First-principles data

[r2SCAN+rVV10] (101) surface of α-cristobalite SiO2 bearing 2.4 trimethylsiloxy and 2.4 OH groups per square nanometer, surface C atom (bonded to 3 H, and to C of the adsorbate; 1.3 Å below the adsorbate-free surface's top heavy atom) beside reacted trifluoroacetylacetone (enol) (turned into C6H8F3O2 (with CH3 from the slab, on Si)), coverage 0.61 per nm² (remark: one of several forms of this termination; other products may be lower): C–H bond length = 1.09 Å, d(C_surf–C_ads) = 1.52 Å
[r2SCAN+rVV10] clean Cu(111), C atom (bonded to H, 2 C and In; one of 3 alike) of intact adsorbed InCp, coverage 1.14 per nm²: C–H bond length = 1.08 Å, min. C-C bond distance = 1.42 Å, longest C-C bond distance = 1.43 Å, C–In bond length = 2.49 Å, vertical position with respect to the top non-H surface atom prior to adsorption = 4.3 Å
[r2SCAN+rVV10] pristine (-111) facet of m-HfO2, C atom (bonded to 3 H and Pt; one of 2 alike) of intact adsorbed Pt(MeCp)Me3, coverage 0.76 per nm²: C–H bond length = 1.09 Å, C–Pt bond length = 2.07 Å, vertical position with respect to the top non-H surface atom prior to adsorption = 3.5 Å
[r2SCAN+rVV10] clean Al(111), C atom (in C2H5; bonded to 2 H and C, and to Al of the surface) of reacted GaEt3 (split into C4H10Ga (on Al) and C2H5 (on Al)), coverage 0.91 per nm² (remark: other products may be lower): C–H bond length = 1.10 Å, C–C bond length = 1.53 Å, distance from adsorbate C to the bonded surface Al atom = 2.02 Å, vertical position with respect to the top non-H surface atom prior to adsorption = 2.6 Å
[r2SCAN+rVV10] pristine MgO(100), C atom (bonded to 3 H and C; one of 4 alike) of intact adsorbed Si(OEt)4, coverage 0.71 per nm²: C–H bond length = 1.09 Å, C–C bond length = 1.51 Å, vertical position with respect to the top non-H surface atom prior to adsorption = 3.4 Å
[r2SCAN+rVV10] clean W(110), C atom (bonded to 3 H and C; one of 4 alike) of intact adsorbed SiH3(NiPr2), coverage 0.88 per nm² (remark: partly dissociated, with a bond stretched by over 18%; at best metastable, as a reacted form is lower): C–H bond length = 1.09 Å, C–C bond length = 1.53 Å, vertical position with respect to the top non-H surface atom prior to adsorption = 5.0 Å
[r2SCAN+rVV10] hydroxylated monoclinic ZrO2(-111), with 4.5 bridging OH per nm², C atom (bonded to H, 2 C and Pt, and to Zr of the surface) of intact adsorbed Pt(MeCp)Me3, coverage 0.75 per nm²: C–H bond length = 1.08 Å, min. C-C bond distance = 1.43 Å, longest C-C bond distance = 1.44 Å, C–Pt bond length = 2.33 Å, distance from adsorbate C to the bonded surface Zr atom = 2.87 Å, vertical position with respect to the top non-H surface atom prior to adsorption = 1.2 Å
[r2SCAN+rVV10] clean Pt(111), C atom (in C2H5Al; bonded to 2 H, C and Al) of reacted AlEt3 (split into C2H5Al (on Pt) and 2 × C2H5 (on Pt)), coverage 0.94 per nm² (remark: other products may be lower): C–H bond length = 1.09 Å, C–C bond length = 1.54 Å, C–Al bond length = 1.96 Å, vertical position with respect to the top non-H surface atom prior to adsorption = 3.8 Å
[r2SCAN+rVV10] (2×1)-reconstructed Ge(100) surface with each dimer atom capped by one H, C atom (in C4H12NSi; bonded to 3 H and C; one of 2 alike) of the adsorbed product of the step Ge-H* + SiH2(NEt2)2 → Ge-SiH2(NEt2)* + HNEt2, coverage 0.78 per nm² (remark: the product may have lower forms): C–H bond length = 1.09 Å, C–C bond length = 1.52 Å, vertical position with respect to the top non-H surface atom prior to adsorption = 4.0 Å
[r2SCAN+rVV10] clean Pd(111), C atom (in C2H5Ga; bonded to 2 H, C and Ga) of reacted GaEt3 (split into C2H5Ga (on Pd) and 2 × C2H5 (on Pd)), coverage 0.95 per nm² (remark: other products may be lower): C–H bond length = 1.09 Å, C–C bond length = 1.53 Å, C–Ga bond length = 1.97 Å, vertical position with respect to the top non-H surface atom prior to adsorption = 3.8 Å
[r2SCAN+rVV10] Ru(0001), with a quarter layer of O in hcp hollows (2×2), C atom (in a molecule with no bond to the surface; bonded to 3 H and Si; 3.2 Å above the adsorbate-free surface's top heavy atom; one of 2 alike) of intact adsorbed SiMe3(OMe), coverage 0.99 per nm²: C–H bond length = 1.09 Å, C–Si bond length = 1.86 Å
[r2SCAN+rVV10] fluorinated wurtzite-phase ZnO(10-10) carrying 11.9 F/nm², C atom (bonded to 3 H and O) of intact adsorbed MeOH, coverage 0.75 per nm² (remark: the surface is metastable, as it has a lower form): C–H bond length = 1.09 Å, C–O bond length = 1.44 Å, vertical position with respect to the top non-H surface atom prior to adsorption = 1.4 Å
[r2SCAN+rVV10] OH- and NH-covered beta-phase Si3N4(0001) (6.0 and 6.0 per nm², respectively), C atom (bonded to 3 H and Ga; one of 3 alike) of intact adsorbed GaMe3, coverage 0.67 per nm² (remark: the surface is metastable, as it has a lower form): C–H bond length = 1.09 Å, C–Ga bond length = 1.97 Å, vertical position with respect to the top non-H surface atom prior to adsorption = 2.4 Å
[r2SCAN+rVV10] hydroxylated (001) surface of anatase TiO2 with 4.7 terminal OH groups per nm², C atom (bonded to H, N and C; one of 2 alike) of intact adsorbed pyridine, coverage 0.78 per nm² (remark: the real surface's full reconstruction is left out): C–H bond length = 1.08 Å, C–N bond length = 1.34 Å, C–C bond length = 1.38 Å, vertical position with respect to the top non-H surface atom prior to adsorption = 1.3 Å
[r2SCAN+rVV10] AlN(10-10) with coadsorbed NH2 and H, one on each first-layer Al and N atom, respectively, C atom (bonded to 3 H and Ga; C-Ga 2.00 Å; one of 2 alike) of intact adsorbed GaMe3, coverage 1.08 per nm²: C–H bond length = 1.09 Å, vertical position with respect to the top non-H surface atom prior to adsorption = 1.7 Å
[r2SCAN+rVV10] amorphous Ta2O5 with 4.7 OH per nm², C atom (in C9H21O3Ti; bonded to 3 H and C; one of 6 alike) of the adsorbed product of the step O-H* + Ti(OiPr)4 → O-Ti(OiPr)3* + iPrOH, coverage 0.79 per nm² (remark: one small patch, and a learned potential made the glass; the surface is metastable, as it has a lower form; the product may have lower forms): C–H bond length = 1.09 Å, C–C bond length = 1.52 Å, vertical position with respect to the top non-H surface atom prior to adsorption = 1.7 Å
[r2SCAN+rVV10] pristine RuAl(110), C atom (bonded to H, 2 C and Co; one of 4 alike) of intact adsorbed CoCp2, coverage 1.00 per nm² (remark: partly dissociated, with a bond stretched by over 18%; may be in another magnetic state; at best metastable, as a reacted form is lower): C–H bond length = 1.08 Å, min. C-C bond distance = 1.42 Å, longest C-C bond distance = 1.46 Å, C–Co bond length = 2.15 Å, vertical position with respect to the top non-H surface atom prior to adsorption = 3.2 Å
[HSE06 at r2SCAN's lattice] BN in F-43m, H–C defect pair (H_{i}–C_{B}), charge 0, C3v symmetry: length of the defect's C-H bond = 1.074 Å
[r2SCAN+rVV10] bare CoSi2(111), ending in a Si-Co-Si trilayer, C atom (bonded to 2 H, N and C) of intact adsorbed HNEtMe, coverage 0.91 per nm²: C–H bond length = 1.09 Å, C–N bond length = 1.50 Å, C–C bond length = 1.51 Å, vertical position with respect to the top non-H surface atom prior to adsorption = 2.5 Å
[r2SCAN+rVV10] clean Rh(111), C atom (bonded to H and 2 C, and to Rh of the surface; one of 4 alike) of intact adsorbed RuCp2, coverage 1.01 per nm² (remark: partly dissociated, with a bond stretched by over 18%; at best metastable, as a reacted form is lower): C–H bond length = 1.09 Å, min. C-C bond distance = 1.47 Å, longest C-C bond distance = 1.48 Å, distance from adsorbate C to the bonded surface Rh atom = 2.06 Å, vertical position with respect to the top non-H surface atom prior to adsorption = 2.0 Å
[r2SCAN+rVV10] hydroxylated (0001) surface of α-Al2O3 with a bridging OH density of 15.3 nm⁻², C atom (in a molecule with no bond to the surface; bonded to 2 H, N and C; one of 4 alike) of intact adsorbed Hf(NEtMe)4, coverage 0.73 per nm²: C–H bond length = 1.10 Å, C–N bond length = 1.47 Å, C–C bond length = 1.53 Å, vertical position with respect to the top non-H surface atom prior to adsorption = 3.1 Å